Relaxed structures from a DFT study of Ta on Hf's site next to interstitial H in HfO2 (Pca21)

They can include metastable forms, forms that only their symmetry keeps from distorting, and reference structures, such as a clean host or a free molecule. Many lattices were held, and may come from another functional. Learned potentials proposed many of the starting structures, and made any amorphous part.

A supercell with the defect (1 H, 31 Hf, 64 O and 1 Ta atoms), relaxed in r2SCAN:
97
Lattice="10.4922 0 0 0 5.0301 10.1176 5.2461 -10.0602 0" pbc="T T T"
Hf 5.402 -8.88 0.006
Hf 13.246 -6.238 0.04
Hf 5.413 -3.862 0.007
Hf 10.667 -3.833 0.008
Hf 8.033 -1.155 0.003
O 6.664 -5.219 1.265
O 11.918 -5.141 1.269
O 4.036 -4.846 1.266
O 9.291 -4.84 1.268
O 1.399 -0.188 1.262
O 6.612 -0.155 1.292
O 4.032 0.232 1.269
O 9.244 0.206 1.259
O 11.333 -7.671 1.533
O 5.961 -7.897 1.83
O 8.605 -7.199 1.843
O 5.951 -2.862 1.828
O 11.194 -2.84 1.834
O 8.555 -2.164 1.815
O 3.336 -2.146 1.808
O 13.826 -7.211 1.867
Hf 5.077 -6.204 2.535
Hf 10.338 -6.187 2.507
Hf 7.704 -3.862 2.546
Hf 12.963 -3.837 2.534
Hf 5.075 -1.159 2.531
Hf 10.305 -1.147 2.521
Hf 2.45 1.169 2.531
Hf 7.61 1.186 2.58
H 5.564 1.327 3.199
O 11.734 -5.272 3.794
O 6.474 -5.246 3.794
O 9.107 -4.874 3.793
O 3.854 -4.839 3.793
O 1.225 -0.205 3.794
O 3.836 0.159 3.826
O 9.093 0.205 3.789
O 6.535 -0.392 3.889
O 4.537 -2.191 4.333
O 9.8 -2.178 4.333
O 9.821 -7.225 4.443
O 15.046 -7.189 4.37
O 7.212 -2.938 4.392
O 12.42 -2.893 4.356
O 1.939 2.152 4.359
O 7.21 2.087 4.456
Ta 5.456 1.129 4.95
Hf 10.666 -3.879 5.05
Hf 8.038 -6.208 5.081
Hf 13.309 -6.192 5.076
Hf 5.431 -3.862 5.055
Hf 2.788 -1.193 5.07
Hf 8.077 -1.203 5.077
Hf 10.666 1.165 5.059
O 6.647 -5.229 6.331
O 11.894 -5.224 6.317
O 9.275 -4.835 6.325
O 14.521 -4.841 6.314
O 6.633 -0.162 6.304
O 11.911 -0.187 6.331
O 4.072 0.233 6.266
O 9.278 0.19 6.324
O 11.188 -2.856 6.846
O 5.932 2.169 6.787
O 5.94 -2.859 6.884
O 8.562 -2.156 6.902
O 3.335 -2.146 6.868
O 0.688 2.158 6.888
O 3.299 2.887 6.916
O 8.567 2.881 6.9
Hf 10.323 -6.221 7.575
Hf 15.57 -6.199 7.599
Hf 7.691 -3.855 7.595
Hf 12.946 -3.855 7.561
Hf 5.07 -1.152 7.586
Hf 10.327 -1.164 7.595
Hf 2.452 1.179 7.599
Hf 7.682 1.184 7.575
O 11.714 -5.227 8.847
O 9.086 -4.835 8.847
O 14.33 -4.826 8.843
O 6.461 -0.187 8.847
O 3.819 0.178 8.848
O 6.461 -5.21 8.857
O 11.695 -0.184 8.87
O 9.076 0.215 8.854
O 12.421 -2.856 9.305
O 7.164 -2.86 9.419
O 4.539 -2.15 9.428
O 9.767 -2.16 9.372
O 1.915 2.186 9.403
O 7.148 2.182 9.384
O 4.544 2.861 9.401
O 9.783 2.893 9.426
Hf 10.67 -3.839 10.074
Hf 8.044 -1.165 10.113
Hf 2.797 3.877 10.112

A supercell with the defect (1 H, 31 Hf, 64 O and 1 Ta atoms), relaxed in HSE06:
97
Lattice="10.4922 0 0 0 5.0301 10.1176 5.2461 -10.0602 0" pbc="T T T"
Hf 5.403 -8.877 0.013
Hf 8.044 -6.198 0.002
Hf 13.25 -6.238 0.043
Hf 5.414 -3.857 0.015
Hf 10.667 -3.831 0.016
Hf 2.797 -1.157 0.002
Hf 8.034 -1.159 0.01
O 6.676 -5.208 1.267
O 11.93 -5.135 1.272
O 4.048 -4.857 1.268
O 9.303 -4.851 1.271
O 1.412 -0.177 1.266
O 6.624 -0.147 1.3
O 4.042 0.22 1.273
O 9.26 0.19 1.259
O 11.331 -7.671 1.542
O 5.97 -7.887 1.819
O 8.611 -7.208 1.832
O 5.959 -2.852 1.816
O 11.203 -2.831 1.821
O 3.346 -2.158 1.797
O 8.565 -2.176 1.804
O 13.833 -7.223 1.851
Hf 5.076 -6.209 2.543
Hf 10.336 -6.191 2.517
Hf 12.963 -3.834 2.541
Hf 5.077 -1.162 2.538
Hf 10.307 -1.152 2.529
Hf 2.452 1.174 2.537
Hf 7.704 -3.86 2.553
Hf 7.614 1.19 2.587
H 5.554 1.319 3.202
O 11.721 -5.259 3.799
O 6.461 -5.235 3.797
O 3.84 -4.851 3.796
O 9.095 -4.883 3.796
O 1.215 -0.194 3.797
O 3.83 0.153 3.829
O 9.082 0.194 3.79
O 6.525 -0.385 3.902
O 7.177 -7.897 4.348
O 12.411 -2.88 4.344
O 4.529 -2.202 4.32
O 9.791 -2.188 4.323
O 9.813 -7.235 4.431
O 15.036 -7.2 4.358
O 7.203 -2.928 4.38
O 7.199 2.099 4.439
Ta 5.457 1.13 4.951
Hf 8.04 -6.212 5.088
Hf 13.306 -6.194 5.084
Hf 5.431 -3.858 5.062
Hf 10.667 -3.873 5.059
Hf 2.79 -1.194 5.077
Hf 8.074 -1.204 5.081
Hf 10.667 1.169 5.065
O 6.66 -5.218 6.335
O 11.908 -5.21 6.322
O 14.532 -4.85 6.318
O 9.289 -4.847 6.329
O 11.925 -0.175 6.333
O 6.647 -0.147 6.308
O 4.09 0.219 6.263
O 9.292 0.179 6.325
O 11.198 -2.845 6.837
O 5.939 2.181 6.771
O 5.949 -2.847 6.872
O 3.343 -2.156 6.858
O 8.572 -2.168 6.891
O 0.695 2.17 6.876
O 3.306 2.878 6.907
O 8.575 2.871 6.888
Hf 10.324 -6.225 7.582
Hf 15.569 -6.202 7.605
Hf 7.692 -3.851 7.603
Hf 12.947 -3.85 7.572
Hf 5.072 -1.155 7.591
Hf 10.326 -1.167 7.602
Hf 2.449 1.185 7.608
Hf 7.681 1.189 7.582
O 14.318 -4.837 8.847
O 3.807 0.167 8.847
O 6.448 -5.2 8.861
O 11.702 -5.215 8.854
O 9.074 -4.845 8.852
O 6.448 -0.175 8.851
O 11.682 -0.173 8.872
O 9.061 0.202 8.856
O 12.41 -2.844 9.303
O 7.157 -2.849 9.408
O 4.531 -2.162 9.415
O 9.76 -2.171 9.364
O 1.906 2.196 9.393
O 7.139 2.194 9.37
O 4.535 2.85 9.39
O 9.774 2.88 9.413
Hf 10.668 -3.834 10.087

A supercell with the defect (1 H, 31 Hf, 64 O and 1 Ta atoms), relaxed in PBEsol:
97
Lattice="10.4922 0 0 0 5.0301 10.1176 5.2461 -10.0602 0" pbc="T T T"
Hf 5.402 -8.881 0.004
Hf 13.246 -6.239 0.041
Hf 5.412 -3.861 0.008
Hf 10.667 -3.833 0.006
Hf 8.034 -1.152 0.001
O 6.661 -5.218 1.27
O 11.913 -5.141 1.274
O 4.032 -4.842 1.272
O 9.287 -4.834 1.273
O 1.397 -0.188 1.267
O 6.609 -0.156 1.294
O 4.029 0.238 1.273
O 9.242 0.208 1.264
O 11.334 -7.669 1.531
O 5.961 -7.898 1.827
O 8.603 -7.195 1.839
O 5.951 -2.86 1.827
O 11.196 -2.839 1.831
O 8.557 -2.162 1.812
O 3.338 -2.141 1.807
O 13.824 -7.21 1.866
Hf 5.075 -6.203 2.533
Hf 10.336 -6.183 2.505
Hf 7.701 -3.861 2.544
Hf 12.962 -3.835 2.532
Hf 5.075 -1.148 2.531
Hf 10.303 -1.144 2.519
Hf 2.449 1.171 2.529
Hf 7.603 1.186 2.582
H 5.569 1.308 3.167
O 11.735 -5.273 3.799
O 6.474 -5.248 3.799
O 9.108 -4.873 3.798
O 3.855 -4.837 3.798
O 1.228 -0.207 3.798
O 3.838 0.164 3.833
O 9.095 0.206 3.796
O 6.537 -0.398 3.902
O 4.536 -2.189 4.331
O 9.802 -2.179 4.329
O 9.821 -7.234 4.424
O 15.044 -7.189 4.368
O 7.214 -2.94 4.392
O 12.421 -2.896 4.356
O 1.938 2.151 4.357
O 7.206 2.086 4.453
Hf 10.668 -3.881 5.048
Ta 5.459 1.122 4.951
Hf 8.041 -6.209 5.077
Hf 13.31 -6.191 5.073
Hf 5.432 -3.862 5.052
Hf 2.79 -1.194 5.069
Hf 8.084 -1.205 5.078
Hf 10.668 1.163 5.057
O 6.648 -5.232 6.334
O 11.893 -5.227 6.321
O 9.276 -4.836 6.33
O 14.52 -4.84 6.318
O 6.631 -0.163 6.311
O 11.911 -0.189 6.335
O 4.073 0.234 6.271
O 9.278 0.192 6.331
O 11.189 -2.858 6.844
O 5.931 2.168 6.775
O 5.94 -2.861 6.882
O 8.565 -2.157 6.903
O 3.335 -2.145 6.868
O 0.689 2.156 6.886
O 3.302 2.886 6.909
O 8.567 2.882 6.898
Hf 10.322 -6.222 7.573
Hf 15.57 -6.199 7.596
Hf 7.689 -3.857 7.593
Hf 12.945 -3.857 7.558
Hf 5.07 -1.153 7.587
Hf 10.328 -1.163 7.596
Hf 2.452 1.177 7.598
Hf 7.68 1.184 7.574
O 14.331 -4.824 8.847
O 6.462 -5.211 8.862
O 11.716 -5.228 8.85
O 9.088 -4.833 8.851
O 6.462 -0.186 8.854
O 11.697 -0.185 8.875
O 3.819 0.178 8.854
O 9.077 0.217 8.859
O 12.42 -2.858 9.304
O 7.163 -2.86 9.416
O 9.767 -2.158 9.372
O 4.538 -2.148 9.428
O 1.915 2.186 9.4
O 7.145 2.183 9.379
O 4.542 2.863 9.398
O 9.781 2.895 9.423
Hf 10.672 -3.839 10.071
Hf 8.044 -1.164 10.112
Hf 2.798 3.878 10.111

A supercell with the defect (1 H, 31 Hf, 64 O and 1 Ta atoms), relaxed in RPBE:
97
Lattice="10.4922 0 0 0 5.0301 10.1176 5.2461 -10.0602 0" pbc="T T T"
Hf 13.245 -6.239 0.035
O 6.647 -5.235 1.259
O 11.901 -5.149 1.264
O 4.018 -4.828 1.261
O 9.274 -4.823 1.263
O 1.381 -0.203 1.255
O 6.595 -0.168 1.28
O 9.221 0.229 1.257
O 4.019 0.252 1.262
O 11.333 -7.674 1.524
O 5.946 -7.916 1.848
O 5.935 -2.881 1.847
O 3.319 -2.125 1.826
O 8.539 -2.144 1.833
O 8.591 -7.183 1.859
O 13.812 -7.191 1.892
O 11.177 -2.857 1.855
Hf 5.077 -6.2 2.524
Hf 10.339 -6.185 2.496
Hf 7.703 -3.865 2.534
Hf 12.961 -3.838 2.524
Hf 5.073 -1.153 2.521
Hf 10.301 -1.14 2.51
Hf 2.449 1.167 2.521
Hf 7.599 1.184 2.575
H 5.576 1.332 3.182
O 6.491 -5.261 3.788
O 11.75 -5.291 3.786
O 9.123 -4.86 3.787
O 3.871 -4.823 3.787
O 1.242 -0.223 3.787
O 3.849 0.174 3.823
O 9.108 0.221 3.785
O 6.548 -0.402 3.874
O 9.819 -2.16 4.349
O 15.064 -7.171 4.39
O 7.23 -2.955 4.412
O 12.437 -2.916 4.377
O 4.552 -2.172 4.351
O 1.955 2.133 4.377
O 9.837 -7.215 4.451
O 7.225 2.067 4.48
Ta 5.457 1.124 4.948
Hf 5.432 -3.864 5.044
Hf 10.666 -3.884 5.038
Hf 10.667 1.161 5.048
Hf 8.039 -6.206 5.069
Hf 13.311 -6.19 5.064
Hf 2.788 -1.192 5.061
Hf 8.083 -1.203 5.07
O 6.632 -5.247 6.323
O 11.876 -5.243 6.308
O 9.258 -4.82 6.319
O 14.507 -4.826 6.307
O 6.613 -0.181 6.296
O 11.894 -0.204 6.324
O 9.261 0.207 6.321
O 4.052 0.25 6.265
O 5.918 2.148 6.806
O 5.922 -2.879 6.903
O 11.171 -2.876 6.862
O 3.319 -2.128 6.885
O 8.545 -2.135 6.922
O 11.164 2.137 6.909
O 3.284 2.904 6.929
O 8.55 2.901 6.921
Hf 12.944 -3.86 7.545
Hf 10.321 -6.218 7.565
Hf 15.57 -6.198 7.589
Hf 7.689 -3.858 7.584
Hf 5.068 -1.151 7.578
Hf 10.328 -1.16 7.586
Hf 2.453 1.173 7.588
Hf 7.682 1.181 7.565
O 11.731 -5.245 8.837
O 9.101 -4.821 8.839
O 14.346 -4.809 8.837
O 6.48 -0.203 8.84
O 3.835 0.193 8.845
O 9.095 0.234 8.85
O 6.476 -5.225 8.85
O 11.714 -0.201 8.865
O 12.438 -2.875 9.312
O 7.178 -2.879 9.437
O 9.779 -2.144 9.383
O 1.932 2.169 9.42
O 7.165 2.163 9.403
O 4.56 2.88 9.419
O 9.8 2.915 9.447
O 4.554 -2.129 9.451
Hf 5.401 -3.853 10.114
Hf 10.673 -3.843 10.057
Hf 8.045 -1.162 10.102
Hf 5.413 1.164 10.115
Hf 10.667 1.196 10.115
Hf 2.798 3.88 10.102
Hf 8.033 3.88 10.111
